compound, space group, case, theory, remark, result
ScAl2B6, P6/mmm, -, DFT-r2SCAN, -, bulk elastic modulus 199 GPa
LiY2Au6, #139, -, DFT-r2SCAN, with spin-orbit coupling, energy relative to competing phases 63 meV/atom
Zr2OsIrSb2, #115, (201) surface, DFT-r2SCAN, -, surface energy per unit area 1.6 J m⁻²
Sc2SeS, #194, (10-12) surface, DFT-r2SCAN, -, surface energy per unit area 1.1 J m⁻²
CuAu-ordered GaAlAs2, #115, -, r²SCANh, -, "computed smallest direct band-gap energy Eg,dir 2.06 eV; computed SOC-corrected band gap 1.85 eV; density ρ 4.51 g/cm³; energy relative to competing phases 5 meV/atom"
HgZnS2, I-42d, -, r²SCANh, -, high-frequency dielectric constant ε∞ 6.47; min. optical phonon freq. (Γ point) 37 1/cm; highest optical phonon frequency for q → 0 including the nonanalytic term 333 1/cm
Re5Al3, #129, -, DFT-r2SCAN, -, net magnetic moment μ 0.0 μ_B/atom
Ti2VMoC4, #166, -, DFT-r2SCAN, -, net magnetic moment μ 0.0 μ_B/atom
Rh2IrTe3, #194, -, r²SCAN+rVV10, -, E_form -0.2 eV per atom
Mg5Ag5Sb, #156, (11-20) surface, r²SCAN+rVV10, -, workfunction 4.1 eV
skutterudite Sn3Ir2S3, R-3, -, r²SCAN+rVV10, -, E_form -0.6 eV per atom
In3S4, #166, -, DFT-r2SCAN, -, current spin polarization P (majority minus minority) 0.00 %; lowest intraband plasma frequency over all polarization directions 0.87 eV; free-carrier plasma frequency along the direction where it is highest 4.08 eV; ρ0λ 36.8 10⁻¹⁶ Ω m²; minimum ρλ over the transport axes 25.3 10⁻¹⁶ Ω m²; resistivity–mean free path product along the least favorable axis 424.4 10⁻¹⁶ Ω m²
MgAu2SiTe4, #121, -, r²SCAN+rVV10, -, net magnetic moment μ 0.0 μ_B/atom
LiMgPtCd, #216, -, r²SCAN+rVV10, -, E_form -0.5 eV per atom
Tl2Hg2ZnS4, #15, -, r²SCAN+rVV10, -, bulk elastic modulus 37 GPa
Sm5YN4, R-3m, -, DFT-r2SCAN, 4f levels left out, computed band-gap energy 0.0 eV
ScTiO3, #9, (100) surface, DFT-r2SCAN, -, surface energy per unit area 1.3 J m⁻²
NaHCl2, #166, -, r²SCAN+rVV10, -, computed band-gap energy 6.2 eV
Gd3CuO6, #2, -, "r²SCAN+U, with HSE06's ε∞", -, highest optical phonon frequency for q → 0 including the nonanalytic term 673 1/cm; highest principal index of refraction 2.34
USi3, #221, -, DFT-r2SCAN, -, shear modulus μ 97 GPa; elastic modulus 230 GPa
KAgV2Te2O12, #9, temperature: 300, DFT-HSE06, -, "lattice thermal conductivity along the most conductive direction at room temperature from the Boltzmann transport equation with HSE06 1.30 W m⁻¹ K⁻¹; direction-averaged LTC in the isotopically pure limit at room temperature (phonon BTE at the HSE06 level) 1.21 W m⁻¹ K⁻¹; Γ_4ph/Γ_total of heat-carrying modes (300 K, BTE, HSE06) 14.4 %; Λ50 at room temperature (phonon BTE, HSE06) 1.2 nm; 300 K lattice thermal conductivity (LTC) along a from the Peierls–Boltzmann equation using HSE06 1.04 W m⁻¹ K⁻¹; b-axis lattice thermal conductivity at room temperature (HSE06, phonon BTE) 1.30 W m⁻¹ K⁻¹"
Mg2AlB4O, #164, -, DFT-r2SCAN, -, density ρ 3.11 g/cm³; energy relative to competing phases 17 meV/atom; energy of cohesion 5.19 eV per atom; DOS(EF) 0.07 per eV per atom
LiCu4B10C10N10I5, #1, "gap: HSE06, wavelength: 589, thickness: 500", "r²SCAN+rVV10 with independent particles and HSE06's gap, where absorption reaches 1 per μm", -, photon energy at which the absorption coefficient reaches 1 μm⁻¹ 0.80 eV
V2P2O7, #12, -, r²SCAN+U, -, net magnetic moment μ 0.0 μ_B/atom